PbCaFeN2 (C2/m) by PET-OMat-S (machine-learned potential) (remark: without LO-TO splitting) -> top optical phonon 631 cm-1
carbon dioxide (Pa-3), +3% [110] uniaxial strain, lateral dimensions fixed by HLE17 -> mean electron mass 0.82 m_e
magnesium antimonate (P-31m) by DFT-PBEsol -> mean electron mass 0.30 m_e
Hf3NbRu3Co (Amm2) by BEEF-vdW -> net moment 0.20 μB/atom
Mg2LaAs2 (P-3m1), +4.5% biaxial strain in the (0001) plane, other dimensions held by LDA (VWN) -> density of states within about 0.2 eV of the Fermi level 0.495 states/eV per atom
ordered SrAuIn0.5Ga2.5 (C2) by DFT-PBEsol -> lowest optical phonon at the zone centre (negative if imaginary) 49.45 cm⁻¹
Co2Cu5Ni5 (C2/m) by DFT-r2SCAN -> net moment 0.54 μB/atom
Ta2ZnC (R-3m) by DFT-PBEsol -> lowest optical phonon at the zone centre (negative if imaginary) 117.1 cm⁻¹